[r²SCAN+U] Mg2Nb2MoO8 in C2/c, #15: ΔEf = -2.78 eV per atom
[r²SCAN+rVV10] C14H12Br2O2 in P-1: ΔEf = -0.16 eV per atom